Computed values

Crystal & Space group & Theory & N(E$_F$) [per eV per atom] \\
\hline
Mg30ZnAlO32 & P4/mmm & r²SCAN & 0.067 \\
Am$_4$NiCu$_3$ intermetallic & Pm, #6 & r²SCAN & 0.78 \\
Y2Au4Ga3Al & P-4m2 & r²SCAN & 0.43 \\
Zr$_6$P$_2$S & C2/m, #12 & r²SCAN & 0.71 \\
Au$_2$HfAl intermetallic & Fm-3m, #225 & r²SCAN & 0.26 \\
La$_3$Sn intermetallic & Pm-3m, #221 & r²SCAN & 1.25 \\
AgSb$_2$S$_4$ & C2/c, #15 & r²SCAN & 0.35 \\
LaYCu$_2$ intermetallic & Amm2, #38 & r²SCAN & 0.77 \\
Ca2TaIr4Ga3 & P-4m2 & r²SCAN & 0.41 \\
Mg8Ga2Si & C2/m & r²SCAN & 0.27 \\
La$_4$IrZn intermetallic & F-43m, #216 & r²SCAN & 0.70 \\
strontium platinum aluminum germanide Sr$_2$Pt$_3$Al$_4$Ge & P-4m2, #115 & r²SCAN & 0.49 \\
Y$_8$CO$_4$N$_3$ & R-3m, #166 & r²SCAN & 0.23 \\
ScZr2 & C2/c & r²SCAN & 0.93 \\
Cs2RaZn3F12 & R-3m & r²SCAN & 0.22 \\
AuSr4N2 & Cmcm, No. 63 & r2SCAN+rVV10 & 0.35 \\
calcium copper germanide Ca$_4$Cu$_5$Ge$_3$ & Cm, #8 & r²SCAN & 0.25 \\
La$_2$Au$_2$Zn intermetallic & P4/mbm, #127 & r²SCAN & 0.81 \\
silver selenide AgSe$_4$ & P2$_1$/c, #14 & r2SCAN+rVV10 & 0.23 \\
LiIn2PaTe4 & P2/m & r2SCAN+rVV10 & 0.15 \\
PdInBi$_3$ intermetallic & C2/m, #12 & r2SCAN+rVV10 & 0.37 \\
molybdenum zinc nitride Mo$_3$Zn$_2$N & P4$_1$32, #213 & r²SCAN & 0.54 \\
YNiIr2B2 & Cmmm & r²SCAN & 0.30 \\
Sr$_{11}$In$_3$Al$_4$ intermetallic & Fm-3m, #225 & r²SCAN & 0.33 \\
Rh2PdZn3 & Cmmm & r²SCAN & 0.38 \\
hafnium manganese germanide HfMn$_4$Ge$_6$ & Fmm2, #42 & r²SCAN & 0.56 \\
LaYPd$_6$ intermetallic & P4/mmm, #123 & r²SCAN & 0.25 \\
SrCu2Al & R3m & r²SCAN & 0.43 \\
Ti2TcGa & P4/mmm & r²SCAN & 0.33 \\
CaNi$_2$Cu$_4$ intermetallic & I4/mmm, #139 & r²SCAN & 0.51 \\
Sc4Se3S & Cmmm & r²SCAN & 0.50 \\
Sc4ZnC2Bi & P-6m2 & r²SCAN & 0.43 \\